{"formula": "Sn3Cd3La2", "sg": "Pmmm", "xc": "r2SCAN", "reflectance (450 nm) [%]": 62, "reflectance (550 nm) [%]": 67, "reflectance (633 nm) [%]": 71, "reflectance (650 nm) [%]": 71}
{"formula": "PtCo2V2", "sg": "P4/mbm", "xc": "r2SCAN", "electrons per atom (filled shells, V 3d)": 4.0, "band centre from the Fermi level (filled shells, V 3d) [eV]": -2.49, "electrons per atom (filled shells, Co 3d)": 7.8, "band centre from the Fermi level (filled shells, Co 3d) [eV]": -2.46, "electrons per atom (filled shells, Pt 5d)": 8.9, "band centre from the Fermi level (filled shells, Pt 5d) [eV]": -4.21}